First-principles data

| formula | symmetry | system | lab value | theory | remark | enthalpy of formation [eV/atom] |
|---|---|---|---|---|---|---|
| Pd3Ir2 | No. 71 | - | - | PET-OMat-S (machine-learned potential) | - | 0.14 |
| SnGeSi | No. 156 | - | - | DFT (r2SCAN) | doubtful: it includes the strain energy of another functional's geometry | 0.12 |
| rock-salt scandium(III) nitride | - | - | formation enthalpy -67.5 kcal/mol | DFT (PBE) | - | -1.92 |
| PdSe | P63/mmc | - | - | PW91 | doubtful: it includes the strain energy of another functional's geometry | -0.23 |
| Si2GeC | No. 24 | - | - | PET-OMat-S (machine-learned potential) | - | 0.23 |
| Co4Ir | No. 12 | - | - | SevenNet-l3i5 (machine-learned potential) | - | 0.05 |
| BaC2N2S2 | No. 15 | - | - | SCAN | doubtful: it includes the strain energy of another functional's geometry | -0.64 |
| L12-ordered PtFe3 | - | - | - | DFT (PBE) | - | -0.07 |
| TiSn2S3Se3 | - | sheet | - | DFT (PBEsol) | - | -0.60 |
| PbMgO2 | No. 99 | two-dimensional (2D) nanosheet, 1 layer | - | r²SCAN+rVV10 | - | -1.92 |
| BiSbSe3 | No. 160 | - | - | rev-vdW-DF2 | - | -0.30 |
| TaZrHf2Se8 | No. 12 | two-dimensional (2D) nanosheet, 1 layer | - | PBE+D3(BJ) | - | -1.07 |
| Nb8CN5 | No. 21 | - | - | PET-OMAD-S (machine-learned potential) | - | -1.10 |
| Pd2SrAs2 | No. 139 | - | - | optB88-vdW | - | -0.70 |
| VTaO4 | Cmmm | - | - | DFT (PBEsol) | - | -2.66 |
| ordered GaTe0.5Se0.5 | No. 164 | - | - | PET-OMat-S+D3(BJ) (machine-learned potential) | - | -0.41 |
| TiWN2 | No. 164 | - | - | DFT (PBEsol) | - | -1.12 |
| AgNi2MgGe2 | No. 31 | - | - | PET-OMat-S (machine-learned potential) | - | -0.22 |
| CuAg2TeS3Cl | Cm | - | - | PET-OMat-S+D3(BJ) (machine-learned potential) | - | -0.26 |
| Hg2CdTe3 | No. 44 | - | - | DFT (PBEsol) | - | -0.22 |
| HgPbSe2 | No. 160 | - | - | r²SCAN+D3(BJ) | - | -0.25 |
| CrWP2 | No. 156 | - | - | PET-OMat-S (machine-learned potential) | - | -0.44 |
| ordered Mg0.2Cd0.8Se | No. 119 | - | - | PBE+D3(BJ) | doubtful: it includes the strain energy of another functional's geometry | -0.67 |
| ordered AlP0.5As0.5 | No. 160 | - | - | DFT-LDA | - | -0.53 |